r2SCAN shifted to the HSE06 gap gives Na3DyTm2S6 (C2/m) (remark: 4f levels left out) an absorption threshold for vertical transitions at α = 1 μm⁻¹ of 4.12 eV, a computed offset of the absorption onset above the band gap of 0.87 eV, an absorption threshold for vertical transitions at α = 10 μm⁻¹ of 4.19 eV, a direct absorption coefficient at 589 nm of 0.00 per μm and a η_max of an ideal 0.5 μm thick solar cell (direct transitions only) of 0.0 %. r2SCAN+rVV10 shifted to the HSE06 gap predicts that C18H13N3 (No. 2) has an absorption threshold for vertical transitions at α = 1 μm⁻¹ of 2.82 eV, a computed offset of the absorption onset above the band gap of 0.02 eV, an absorption threshold for vertical transitions at α = 10 μm⁻¹ of 2.87 eV, a direct absorption coefficient at 589 nm of 0.00 per μm and a η_max of an ideal 0.5 μm thick solar cell (direct transitions only) of 5.7 %. r2SCAN+rVV10 shifted to the HSE06 gap gives HgCN2 (No. 14) an absorption threshold for vertical transitions at α = 1 μm⁻¹ of 3.65 eV, a computed offset of the absorption onset above the band gap of 0.43 eV, an absorption threshold for vertical transitions at α = 10 μm⁻¹ of 4.40 eV, a direct absorption coefficient at 589 nm of 0.00 per μm and a η_max of an ideal 0.5 μm thick solar cell (direct transitions only) of 0.8 %. r2SCAN+U+rVV10 shifted to the HSE06 gap gives FeNpBr6 (P-31m) an absorption threshold for vertical transitions at α = 1 μm⁻¹ of 3.07 eV, a computed offset of the absorption onset above the band gap of 0.35 eV, an absorption threshold for vertical transitions at α = 10 μm⁻¹ of 3.21 eV, a direct absorption coefficient at 589 nm of 0.00 per μm and a η_max of an ideal 0.5 μm thick solar cell (direct transitions only) of 3.9 %. r2SCAN+rVV10 shifted to the HSE06 gap gives C10H6Cd2O10 (No. 15) an absorption threshold for vertical transitions at α = 1 μm⁻¹ of 4.10 eV, a computed offset of the absorption onset above the band gap of 0.09 eV, an absorption threshold for vertical transitions at α = 10 μm⁻¹ of 4.24 eV, a direct absorption coefficient at 589 nm of 0.00 per μm and a η_max of an ideal 0.5 μm thick solar cell (direct transitions only) of 0.0 %. r2SCAN+rVV10 shifted to the HSE06 gap gives Rb3AlCl6 (P21/c) an absorption threshold for vertical transitions at α = 1 μm⁻¹ of 6.58 eV, a computed offset of the absorption onset above the band gap of 0.36 eV, an absorption threshold for vertical transitions at α = 10 μm⁻¹ of 7.02 eV, a direct absorption coefficient at 589 nm of 0.00 per μm and a η_max of an ideal 0.5 μm thick solar cell (direct transitions only) of 0.0 %. r2SCAN+rVV10 shifted to the HSE06 gap predicts that Mg4TeSe2S (P-4m2) has an absorption threshold for vertical transitions at α = 1 μm⁻¹ of 3.53 eV, a computed offset of the absorption onset above the band gap of 0.67 eV, an absorption threshold for vertical transitions at α = 10 μm⁻¹ of 4.70 eV, a direct absorption coefficient at 589 nm of 0.00 per μm and a η_max of an ideal 0.5 μm thick solar cell (direct transitions only) of 2.2 %. r2SCAN shifted to the HSE06 gap gives Cs2B2S3O13 (P21/c) an absorption threshold for vertical transitions at α = 1 μm⁻¹ of 8.79 eV, a computed offset of the absorption onset above the band gap of 0.85 eV, an absorption threshold for vertical transitions at α = 10 μm⁻¹ of 9.62 eV, a direct absorption coefficient at 589 nm of 0.00 per μm and a η_max of an ideal 0.5 μm thick solar cell (direct transitions only) of 0.0 %. r2SCAN+rVV10 shifted to the HSE06 gap predicts that TlIn2NpCl6 (C2/m) has an absorption threshold for vertical transitions at α = 1 μm⁻¹ of 3.19 eV, a computed offset of the absorption onset above the band gap of 0.31 eV, an absorption threshold for vertical transitions at α = 10 μm⁻¹ of 5.06 eV, a direct absorption coefficient at 589 nm of 0.00 per μm and a η_max of an ideal 0.5 μm thick solar cell (direct transitions only) of 2.8 %. r2SCAN shifted to the HSE06 gap predicts that SrLa2PtO5 (No. 127) has an absorption threshold for vertical transitions at α = 1 μm⁻¹ of 4.19 eV, a computed offset of the absorption onset above the band gap of 0.37 eV, an absorption threshold for vertical transitions at α = 10 μm⁻¹ of 4.36 eV, a direct absorption coefficient at 589 nm of 0.00 per μm and a η_max of an ideal 0.5 μm thick solar cell (direct transitions only) of 0.0 %. r2SCAN+rVV10 shifted to the HSE06 gap predicts that Al(OH)2Br·2H2O (No. 15) has an absorption threshold for vertical transitions at α = 1 μm⁻¹ of 6.36 eV, a computed offset of the absorption onset above the band gap of 0.06 eV, an absorption threshold for vertical transitions at α = 10 μm⁻¹ of 6.97 eV, a direct absorption coefficient at 589 nm of 0.00 per μm and a η_max of an ideal 0.5 μm thick solar cell (direct transitions only) of 0.0 %. r2SCAN+U shifted to the HSE06 gap predicts that FeOF (No. 31) has an absorption threshold for vertical transitions at α = 1 μm⁻¹ of 4.01 eV, a computed offset of the absorption onset above the band gap of 0.11 eV, an absorption threshold for vertical transitions at α = 10 μm⁻¹ of 4.08 eV, a direct absorption coefficient at 589 nm of 0.00 per μm and a η_max of an ideal 0.5 μm thick solar cell (direct transitions only) of 0.0 %. r2SCAN+rVV10 shifted to the HSE06 gap gives RbCu2BrCl2 (No. 11) an absorption threshold for vertical transitions at α = 1 μm⁻¹ of 3.64 eV, a computed offset of the absorption onset above the band gap of 0.38 eV, an absorption threshold for vertical transitions at α = 10 μm⁻¹ of 4.83 eV, a direct absorption coefficient at 589 nm of 0.00 per μm and a η_max of an ideal 0.5 μm thick solar cell (direct transitions only) of 1.2 %. r2SCAN shifted to the HSE06 gap gives NaTlHfF6 (No. 163) an absorption threshold for vertical transitions at α = 1 μm⁻¹ of 6.73 eV, a computed offset of the absorption onset above the band gap of 0.03 eV, an absorption threshold for vertical transitions at α = 10 μm⁻¹ of 7.06 eV, a direct absorption coefficient at 589 nm of 0.00 per μm and a η_max of an ideal 0.5 μm thick solar cell (direct transitions only) of 0.0 %. r2SCAN+rVV10 shifted to the HSE06 gap predicts that RbKS (No. 62) has an absorption threshold for vertical transitions at α = 1 μm⁻¹ of 3.56 eV, a computed offset of the absorption onset above the band gap of 0.14 eV, an absorption threshold for vertical transitions at α = 10 μm⁻¹ of 4.40 eV, a direct absorption coefficient at 589 nm of 0.00 per μm and a η_max of an ideal 0.5 μm thick solar cell (direct transitions only) of 1.1 %. r2SCAN shifted to the HSE06 gap predicts that Ba2PuHfO6 (No. 148) has an absorption threshold for vertical transitions at α = 1 μm⁻¹ of 4.02 eV, a computed offset of the absorption onset above the band gap of 0.27 eV, an absorption threshold for vertical transitions at α = 10 μm⁻¹ of 5.90 eV, a direct absorption coefficient at 589 nm of 0.00 per μm and a η_max of an ideal 0.5 μm thick solar cell (direct transitions only) of 0.0 %. r2SCAN+U shifted to the HSE06 gap gives beta-FeSO4 an absorption threshold for vertical transitions at α = 1 μm⁻¹ of 5.49 eV, a computed offset of the absorption onset above the band gap of 1.24 eV, an absorption threshold for vertical transitions at α = 10 μm⁻¹ of 6.05 eV, a direct absorption coefficient at 589 nm of 0.00 per μm and a η_max of an ideal 0.5 μm thick solar cell (direct transitions only) of 0.0 %. r2SCAN+rVV10 shifted to the HSE06 gap predicts that C2H8INS (P21/c) has an absorption threshold for vertical transitions at α = 1 μm⁻¹ of 5.28 eV, a computed offset of the absorption onset above the band gap of 0.16 eV, an absorption threshold for vertical transitions at α = 10 μm⁻¹ of 5.63 eV, a direct absorption coefficient at 589 nm of 0.00 per μm and a η_max of an ideal 0.5 μm thick solar cell (direct transitions only) of 0.0 %. r2SCAN shifted to the HSE06 gap gives abhurite (Sn21O6(OH)14Cl16) an absorption threshold for vertical transitions at α = 1 μm⁻¹ of 4.00 eV, a computed offset of the absorption onset above the band gap of 0.03 eV, an absorption threshold for vertical transitions at α = 10 μm⁻¹ of 4.23 eV, a direct absorption coefficient at 589 nm of 0.00 per μm and a η_max of an ideal 0.5 μm thick solar cell (direct transitions only) of 0.0 %. r2SCAN shifted to the HSE06 gap gives Na2Sb2(C2O4)F6 (No. 15) an absorption threshold for vertical transitions at α = 1 μm⁻¹ of 4.90 eV, a computed offset of the absorption onset above the band gap of 0.26 eV, an absorption threshold for vertical transitions at α = 10 μm⁻¹ of 6.13 eV, a direct absorption coefficient at 589 nm of 0.00 per μm and a η_max of an ideal 0.5 μm thick solar cell (direct transitions only) of 0.0 %. r2SCAN shifted to the HSE06 gap predicts that LaScO3 (P63/mmc) has an absorption threshold for vertical transitions at α = 1 μm⁻¹ of 5.56 eV, a computed offset of the absorption onset above the band gap of 0.65 eV, an absorption threshold for vertical transitions at α = 10 μm⁻¹ of 6.55 eV, a direct absorption coefficient at 589 nm of 0.00 per μm and a η_max of an ideal 0.5 μm thick solar cell (direct transitions only) of 0.0 %. r2SCAN+rVV10 shifted to the HSE06 gap gives C2H3KN4O4 (No. 14) an absorption threshold for vertical transitions at α = 1 μm⁻¹ of 3.32 eV, a computed offset of the absorption onset above the band gap of 0.02 eV, an absorption threshold for vertical transitions at α = 10 μm⁻¹ of 3.46 eV, a direct absorption coefficient at 589 nm of 0.00 per μm and a η_max of an ideal 0.5 μm thick solar cell (direct transitions only) of 2.1 %. r2SCAN+rVV10 shifted to the HSE06 gap gives C10H12S4 (No. 2) an absorption threshold for vertical transitions at α = 1 μm⁻¹ of 3.13 eV, a computed offset of the absorption onset above the band gap of 0.19 eV, an absorption threshold for vertical transitions at α = 10 μm⁻¹ of 3.56 eV, a direct absorption coefficient at 589 nm of 0.00 per μm and a η_max of an ideal 0.5 μm thick solar cell (direct transitions only) of 3.8 %. r2SCAN+U shifted to the HSE06 gap predicts that CaMgCo2F8 (No. 65) has an absorption threshold for vertical transitions at α = 1 μm⁻¹ of 7.18 eV, a computed offset of the absorption onset above the band gap of 2.04 eV, an absorption threshold for vertical transitions at α = 10 μm⁻¹ of 7.49 eV, a direct absorption coefficient at 589 nm of 0.00 per μm and a η_max of an ideal 0.5 μm thick solar cell (direct transitions only) of 0.0 %.